Computed values

At the HSE06 + one-dimensional multiphonon theory level, interstitial Li in monoclinic HfO2 (P21/c) (net spin 0 μB at charge +1 and 1 μB at charge 0) (remark: one charge is never the lowest (negative U); from an extrapolated curve; near or past the s-wave limit, so it only shows fast capture; such values missed their lab check badly, and real capture can be far faster) shows a direct multiphonon capture cross-section at 300 K (electron capture at charge +1) of 8.5e-14 cm², a direct multiphonon capture cross-section at 150 K (electron capture at charge +1) of 7.5e-14 cm², a direct multiphonon capture cross-section at 450 K (electron capture at charge +1) of 9.4e-14 cm², a direct multiphonon capture coefficient at 300 K (electron capture at charge +1) of 7.9e-07 cm³/s and an activation energy of the capture cross-section near 300 K (electron capture at charge +1) of 0.01 eV.